Computed values

We ran DFT-r2SCAN on a lithium dopant on a zinc site adjacent to an indium dopant on a zinc site in ZnSe (zinc monoselenide) (net charge 0 e) (remark: such values missed their lab check, which had only other elements) and found that its initial-state EB(defective) − EB(pristine) for Zn 2p, averaged over 2 atoms 5.2 Å from the defect center is -0.16 eV, its initial-state EB(defective) − EB(pristine) for Zn 2p, averaged over 2 atoms 5.3 Å from the defect center is -0.17 eV, its Zn 2p binding energy shift relative to defect-free bulk in the initial-state approximation (single atom 5.9 Å from the defect centre) is -0.19 eV and its Zn 2p binding energy shift relative to defect-free bulk in the initial-state approximation (single atom 6.1 Å from the defect centre) is 0.17 eV.